Calculated properties

TiGeO3 [R-3, #148]
functional: r²SCAN+U+rVV10
shear modulus: 29 GPa
elastic modulus: 73 GPa

LiVCl4 [C2/m]
functional: r²SCAN+rVV10
MFP below which phonons contribute 50% of κ_lat at 300 K (r²SCAN, BTE): 11.3 nm
four-phonon scattering rate of heat-carrying phonons normalized to their total rate at 300 K (Boltzmann equation, r2SCAN functional): 8.5 %

Ti2P3O12 [R-3c, #167]
functional: DFT-HSE06
crystal density: 2.72 g/cm³
formation energy with respect to competing phases: 93 meV/atom

Al2MgGeN4 [Pmn21, #31]
functional: r²SCAN, averaged at 300 K, over all directions
mean hole effective mass m_h*: 1.17 m₀

Nb4Pd5 [I4/mmm], temperature: 1600
functional: PET-MAD
difference between the highest and lowest coefficients of linear thermal expansion along the lattice axes over 300–1600 K, from molecular dynamics with a universal machine-learning interatomic potential: 27.8 ppm/K

Bi2Sn2La5 [Cmce, #64]
functional: DFT-r2SCAN
incompressibility: 48 GPa

La4Ba3O9 [R3, #146]
functional: DFT-r2SCAN
net spin moment: 0.00 μB per atom

Sc3SiSe2 [C2/m]
functional: DFT-r2SCAN
net spin moment: 0.00 μB per atom

Ga6La2Sr [P6/mmm, #191]
functional: DFT-r2SCAN
r2SCAN electron-phonon resistivity at 300 K in the lowest-resistivity direction: 79.47 μΩ-cm
r2SCAN electrical resistivity anisotropy ratio (max/min): 1.34
Ziman resistivity ρ_e-ph at T = 77 K (r²SCAN): 18.37 μΩ-cm
temperature coefficient of the phonon-limited resistivity at 300 K in r2SCAN: 0.344 % per K
Drude momentum relaxation time at T = 300 K calculated with r²SCAN: 5.8 fs
r2SCAN plasma frequency: 3.11 eV

Na3ErI6 [C2]
functional: r²SCAN+rVV10
maximum thickness-extensional electromechanical coupling k_t²: 0.2 %
maximum longitudinal piezoelectric coefficient d_33: 2.6 pC/N
highest longitudinal piezoelectric stress constant: 0.05 C m⁻²
maximum effective transverse piezoelectric coefficient e31,f: 0.07 C m⁻²
maximum longitudinal piezoelectric voltage coefficient: 47.8 mV m/N
maximum energy harvesting figure of merit e31,f²/ε: 0.1 GPa

CdLi2GeTe4 [I-42m, #121]
functional: DFT-r2SCAN
calculated band-gap energy: 1.09 eV

Ag2ZnGeTeS3 [Cm]
functional: DFT-r2SCAN
incompressibility: 58 GPa